| Compound | Symmetry | System | Functional | Remark | Result |
|---|---|---|---|---|---|
| BeZnS2 | Pmn21 | (010) surface, 14.5 Å film | r²SCAN | - | electron affinity 2.90 eV |
| JBW zeolite silicon dioxide | - | neutral V_O (site 1 of 4), supercell size: 36 atoms | HSE06 | - | average outward movement of the atoms coordinating the defect site -0.255 Å; greatest distance moved by any host atom 0.257 Å |
| Co6 Hf1 Si6 Zr2 | I4/mmm | - | PBEsol | - | D(E) averaged from about 0.4 eV below to about 0.4 eV above EF 0.563 states/eV per atom; G_VRH 117.9 GPa; Young's modulus E in the Hill approximation 296.1 GPa; C11 331.0 GPa; C12 133.1 GPa; C13 134.5 GPa |
| Fe2 O9 Sr3 Zr1 | P-3m1 | neutral V_Sr (site 1 of 2), supercell size: 45 atoms | HSE06 | - | D(E) averaged from about 0.4 eV below to about 0.4 eV above EF 0.101 states/eV per atom; degree of spin polarisation around EF 82.41 %; M_tot per cell 22 Bohr magnetons; maximum site-projected spin moment 3.454 Bohr magnetons |
| molybdenum phosphide | P-6m2 | F_P, with 25% fluorine | PBEsol+DMFT | - | largest persistent d-electron local moment in the paramagnet 0.144 Bohr magnetons; largest instantaneous d-shell magnetic moment 1.775 Bohr magnetons |
| nickel aluminum oxide | I41/amd | P_Al, 1/8 substitution | PBEsol | - | substitution energy 3.73 eV |
| LaAgMo2O8 | I-4 | - | r2SCAN+rVV10 | doubtful: it includes the strain energy of another functional's geometry | formation enthalpy -2.43 eV atom⁻¹ |
| S4 Ta1 | C2/c | Se_S (site 4 of 4), 1/32 substitution | r2SCAN+D3(BJ) | - | substitution energy 0.29 eV |
| N2 Ti1 Zr2 | C2/m | neutral V_Zr (4-fold site), 30 atoms per supercell, pure elements as reference | MACE-MPA-0 (machine-learned potential) | - | E_form 3.37 eV |
| Cd2 Po1 S1(110) surface | I-42d | 8.9 Å slab | optB88-vdW | doubtful: it includes the strain energy of another functional's geometry | E_surf 0.41 J m⁻² |
| Ir1 Ru4(10-11) surface | R-3m | 6.9 Å slab | HSE06 | - | D(E) averaged from about 0.2 eV below to about 0.2 eV above EF 0.951 states/eV per atom |
| Mo3 W4 | C2/m | - | r²SCAN | - | D(E) averaged from about 0.4 eV below to about 0.4 eV above EF 0.493 states/eV per atom |
| Ag4 Sc1 Y1(110) surface | P4/mmm | 10.1 Å slab | HSE06 | - | calculated bandgap 0.00 eV |
| Zr2TaMoC4 | R3m | (11-20) surface, 6.4 Å film | r²SCAN | - | ⟨dNN⟩ 2.099 Å; separation of the film's two opposite outermost atomic planes 4.838 Å; minimum distance between any two atoms 1.978 Å |
| Co1 Fe1 Mo5 | Amm2 | - | EAM (force field) | doubtful: the cell and its end members may not have kept one structure | Fe6Co–Mo6Co mixing energy (I4/mmm endmembers as reference) -17.67 meV per atom |
| Ca3GaO | Pm-3m | Si substituting for Ga, 1 in 7 | PBEsol | - | D(E) averaged from about 0.4 eV below to about 0.4 eV above EF 0.534 states/eV per atom |